[RPBE on r²SCAN geometries] clean TiN(100) surface, one impact of a neutral 50 eV Ar atom, incident along the normal, aimed at a point 0.1 Å from the middle of the widest gap between the top atoms, on a line that passes 1.40 Å from N at the top and 1.58 Å from N at the top, slab at 0 K, at the moment of the greatest force on the projectile (remark: not checked against measurements; one trajectory, not a mean): potential energy relative to the slab at rest and the projectile at infinity = 21.39 eV
[harmonic transition-state theory on optB88-vdW//rev-vdW-DF2] Si2H6* → SiH3SiH2* + H* on NiSi2(111), Si-terminated, 5.2 CH2CHCH2 nm⁻² precoverage, 1.15 nm² cell (remark: the same calculation in rev-vdW-DF2 missed its lab check on clean surfaces' barriers; the surface itself rearranges; the layer rearranges into a lower form than its reference; the layer has a lower arrangement that the search missed; counts from the reactant's rearranged layer; the search may have missed a lower arrangement of the layer): log10 of the forward rate constant in s⁻¹ at 200 °C = -4.4, log10 of the forward rate constant in s⁻¹ at 300 °C = -1.4, log10 of the forward rate constant in s⁻¹ at 400 °C = 0.7
[HSE06-D3(BJ)//r²SCAN+rVV10] dimer-reconstructed Si(100)-(2×1) surface with each dimer atom capped by one H, etch step I(g) → I (on its neighbour Si), with the surface's Si-Si (the named bond) parted, and Si-H formed (the first reaction of I• near the Si-Si dimer bond of (*Si)2(*SiH)SiI), 1.18 nm² cell (remark: this method missed its lab check on barriers; a barrierless path may exist; another bond may react more easily; semilocal DFT tends to lower or remove radicals' barriers; the etchant has already bound at the start; the saddle may be that of another motion): reaction barrier with respect to the path's starting point = 0.06 eV, highest overall barrier between any state and a later state on the energy profile = 0.06 eV
[DFT-HSE06] N vacancy with 2 H atoms added near the interface between Al2O3 and GaN(0001), 1.5 Å into the GaN from interface 1, the Ga face, (0001), of GaN against Al2O3 (remark: one site in one model; this method missed its lab check): Fermi contact coupling of 69Ga at the atom carrying the most spin, charge state 0 = 1273.2 MHz